Compound & Symmetry & Case & Theory & Remark & Result \\
\hline
Bi0.75Sc0.25FeO3 & R3c & random alloy & r²SCAN+U & - & enthalpy of mixing 32.0 meV atom⁻¹; ΔH_mix/[x(1 − x)] 0.853 eV per shared site; net spin magnetic moment per atom 0.00 μB/atom; mass per unit volume 7.49 g/cm^3; departure of the cell volume from Vegard's law (positive if larger) -0.5 % \\
Ge0.627Si0.373 & Fd-3m & random-alloy phase & r2SCAN meta-GGA & - & enthalpy of mixing 9.2 meV atom⁻¹; ΔH_mix/[x(1 − x)] 0.039 eV per shared site; mass per unit volume 4.29 g/cm^3; departure of the cell volume from Vegard's law (positive if larger) -0.4 % \\
TiInO3 & P-1 & random-alloy phase & r²SCAN+U & - & enthalpy of mixing 27.0 meV atom⁻¹; ΔH_mix/[x(1 − x)] 0.270 eV per shared site; mass per unit volume 5.92 g/cm^3; departure of the cell volume from Vegard's law (positive if larger) 0.4 % \\
Ba3VPO8 & R-3m & random-alloy phase & r2SCAN meta-GGA & - & enthalpy of mixing 1.9 meV atom⁻¹; ΔH_mix/[x(1 − x)] 0.048 eV per shared site; mass per unit volume 5.19 g/cm^3; departure of the cell volume from Vegard's law (positive if larger) 0.0 % \\
ZnGa0.25Al1.75O4 & Fd-3m & random-alloy phase & r2SCAN meta-GGA & - & enthalpy of mixing 2.5 meV atom⁻¹; ΔH_mix/[x(1 − x)] 0.079 eV per shared site; mass per unit volume 4.83 g/cm^3; departure of the cell volume from Vegard's law (positive if larger) 0.0 % \\
Mn0.75Pb0.25S & Fm-3m & random-alloy phase & r²SCAN+rVV10 & - & enthalpy of mixing 77.7 meV atom⁻¹; ΔH_mix/[x(1 − x)] 0.828 eV per shared site; mass per unit volume 5.30 g/cm^3; departure of the cell volume from Vegard's law (positive if larger) 2.6 % \\
Ti0.25V0.75N & Fm-3m & random-alloy phase & r2SCAN meta-GGA & - & enthalpy of mixing -12.5 meV atom⁻¹; ΔH_mix/[x(1 − x)] -0.133 eV per shared site; mass per unit volume 5.85 g/cm^3; departure of the cell volume from Vegard's law (positive if larger) 0.6 % \\
Cu2Cd0.7Zn0.3GeTe4 & I-42m & random alloy & r²SCAN+rVV10 & - & enthalpy of mixing 0.8 meV atom⁻¹; ΔH_mix/[x(1 − x)] 0.030 eV per shared site; mass per unit volume 6.05 g/cm^3; departure of the cell volume from Vegard's law (positive if larger) 0.0 % \\
Au0.5Nb0.5 & Im-3m & random-alloy phase & r2SCAN meta-GGA & The cell didn't keep the structure that is given, since its atoms lie 0.33 Å (rms) from their sites and it was strained by 9%, so its values are those of a distorted form & enthalpy of mixing -45.9 meV atom⁻¹; ΔH_mix/[x(1 − x)] -0.183 eV per shared site; mass per unit volume 13.6 g/cm^3; departure of the cell volume from Vegard's law (positive if larger) 0.6 % \\
Bi8Te4.5Se4.5 & R-3m & random-alloy phase & r²SCAN+rVV10 & - & enthalpy of mixing 12.2 meV atom⁻¹; ΔH_mix/[x(1 − x)] 0.092 eV per shared site; mass per unit volume 7.82 g/cm^3; departure of the cell volume from Vegard's law (positive if larger) 0.6 % \\
NiFe0.75Pt0.25 & P4/mmm & random-alloy phase & r2SCAN meta-GGA & - & enthalpy of mixing -29.2 meV atom⁻¹; ΔH_mix/[x(1 − x)] -0.312 eV per shared site; net spin magnetic moment per atom 1.53 μB/atom; mass per unit volume 10.56 g/cm^3; departure of the cell volume from Vegard's law (positive if larger) 1.0 % \\
Ni1.5Zn1.5V2O8 & Cmce & random alloy & r²SCAN+U & - & enthalpy of mixing 0.5 meV atom⁻¹; ΔH_mix/[x(1 − x)] 0.009 eV per shared site; mass per unit volume 4.88 g/cm^3; departure of the cell volume from Vegard's law (positive if larger) -0.1 % \\